{"compound": "CaAu6Zn6", "space_group": "P6/mmm", "system": "neutral Zn-on-Au antisite (15-fold site), 39-atom cell", "method": "HISS", "density of states within about 0.4 eV of the Fermi level [states/eV per atom]": 0.272}
{"compound": "Ga8P7As", "space_group": "P1", "system": "neutral Ga vacancy (site 5 of 8), 32-atom cell, from the pure elements", "method": "r2SCAN+D4", "remark": "doubtful: it includes the strain energy of another functional's geometry", "formation energy [eV]": 4.86}
{"compound": "PdTa", "space_group": "P4/nmm, no. 129", "system": "Mn_Ta center, sublattice concentration 1/16", "method": "r²SCAN", "substitution energy [eV]": 0.30}
{"compound": "Al2AuLaPt", "space_group": "P4/nmm, no. 129", "system": "(100) face, 6.6-Å-thick slab", "method": "r2SCAN+SOC", "density of states within about 0.2 eV of the Fermi level [states/eV per atom]": 0.658}
{"compound": "LaPtAuSi2", "space_group": "P4/nmm", "method": "PET-OMat-S (machine-learned potential)", "lowest optical phonon at the zone centre (negative if imaginary) [cm⁻¹]": 59.84}
{"compound": "Co2GaNb2Sb", "space_group": "I-42d, no. 122", "method": "HLE16", "remark": "doubtful: the gap is so narrow that the bands may be inverted", "mean electron effective mass [electron masses]": 0.17}
{"compound": "Sc4Au2AgGa", "space_group": "R-3m", "system": "(11-20) surface, 11.9 Å film", "method": "r²SCAN", "work function [eV]": 3.83}
{"compound": "AgAl4Co2", "space_group": "R-3m, no. 166", "system": "(11-20) face, 7.0-Å-thick slab", "method": "optB86b-vdW", "density of states within about 0.2 eV of the Fermi level [states/eV per atom]": 0.747, "spin polarisation near the Fermi level [%]": -37.94, "largest spin moment on one atom [μB]": 1.064}